- α-cristobalite SiO2(101) with a single-silanol density of 4.9 nm⁻², band of the rock of CH3 bonded to N (mixed with the antisymmetric deformation of CH3 bonded to N; the highest in wavenumber of 3 such; 2 modes per cell) at the reacting site after the step O-SiMe3* + ZrCp(NMe2)3 → O-Zr(C5H5)(NMe2)2* + SiMe3(NMe2) (earlier: SiMe3(NMe2) binds at O-H and loses NMe2 as HNMe2), in-plane cell area of 1.6 nm²: r2SCAN+rVV10 (remark: such values missed their lab check in r2SCAN+rVV10; the product may have lower forms) intensity-weighted mean harmonic frequency 1263 cm^-1
- NH2/NH-terminated β-Si3N4(0001) (6.0 NH2 nm⁻², 6.0 NH nm⁻²), gain peak (mostly the antisymmetric N-H stretch of weakly hydrogen-bonded NH2 bonded to Hf and Si) in the infrared difference spectrum (after less before, reacting groups only, field normal to the surface, 20 cm-1 line width) of the step N-H* + HfCl4 → N-HfCl3* + HCl, in-plane cell area of 1.5 nm²: r2SCAN+rVV10 (remark: such values missed their lab check in r2SCAN+rVV10; the product may have lower forms) band position (harmonic approximation) 3557 cm^-1
- clean Mo(110), band of the rock of CH2 bonded to C and three Mo (one mode per cell) at the reacting site after the step Et* → CH2=CH2* + H* (earlier: Et is adsorbed alone), in-plane cell area of 1.1 nm²: rev-vdW-DF2 (remark: such values missed their lab check in r2SCAN+rVV10; the product may have lower forms) band position (harmonic approximation) 652 cm^-1
- wurtzite GaN, defect pair of Be in an interstitial position and Ga-site Be (Be_i–Be_Ga), charge +1, Cs symmetry, local vibrational mode: the 3rd highest of 10: PBEsol at r2SCAN's lattice (remark: may lie within the host's longitudinal optical band) harmonic wavenumber ν̃ 747 cm^-1
- otherwise H-covered Si(110), band of the Si-H stretch of SiH bonded to three Si (2 modes per cell) beside the reacting site before the step Si2H6(g) → SiH3* + SiH3* (at two bonded surface atoms (bare Ge and bare Ge)), 1.3 nm² cell: r2SCAN+rVV10 intensity-weighted mean harmonic frequency 2141 cm^-1, anharmonic wavenumber estimated from a Morse potential 2061 cm^-1, harmonic wavenumber ν̃ of the deuterated analogue (D instead of H) 1539 cm^-1
- hydroxylated m-HfO2(001) with 7.6 bridging OH/nm², band of the bend of OH bonded to two Hf (the 3rd highest in wavenumber of 3 such; 3 modes per cell) at the reacting site before the step O-H* + MoO2Cl2 → O-MoO2Cl* + HCl, in-plane cell area of 1.1 nm²: rev-vdW-DF2 (remark: such values missed their lab check in r2SCAN+rVV10; less sure, as it couples to atoms that were held) intensity-weighted mean harmonic frequency 645 cm^-1